Calculated properties

Au1 Hf6 Sb2 in P-62m, no. 189 / DFT-r2SCAN / bulk modulus 133 GPa
Mn1 Ni1 O4 Zn1 in P4_122, no. 91 / r2SCAN+U / bulk modulus 190 GPa
C5H11CoNO7S in P2_1, no. 4 / r2SCAN+rVV10 / bulk modulus 27 GPa
Cr4 Mg1 Mn1 Se8 in F-43m, no. 216 / DFT-r2SCAN / bulk modulus 73 GPa
C10H14Cu2I2N4Se2 in P2_1/c, no. 14 / r2SCAN+rVV10 / bulk modulus 19 GPa
Pd2 Rh1 Te4 in C2/m, no. 12 / DFT-r2SCAN / bulk modulus 90 GPa
AuRu(SO4)2 in P-1 / DFT-r2SCAN / bulk modulus 37 GPa
Au3 In1 Sn1 in Pmmn, no. 59 / DFT-r2SCAN / bulk modulus 86 GPa
SrRhIrAs2 in I-4m2 / DFT-r2SCAN / bulk modulus 94 GPa
Ba2 O1 Sb2 Zn2 in P6_3/mmc, no. 194 / r2SCAN+rVV10 / bulk modulus 52 GPa
Ag2 Si2 Sm1 in I4/mmm, no. 139 / DFT-r2SCAN / bulk modulus 105 GPa
Ba2 Ge1 Se2 Te2 in P2_1/m, no. 11 / r2SCAN+rVV10 / bulk modulus 30 GPa
Ge4 La2 Pd3 Zr1 in P-4m2, no. 115 / DFT-r2SCAN / bulk modulus 109 GPa
Ir5 Ti6 W1 in Cmmm, no. 65 / DFT-r2SCAN / bulk modulus 239 GPa
Ga6 Pd4 Y1 in P-6m2, no. 187 / DFT-r2SCAN / bulk modulus 124 GPa
Ga1 Nb2 Zn3 in R-3m, no. 166 / DFT-r2SCAN / bulk modulus 158 GPa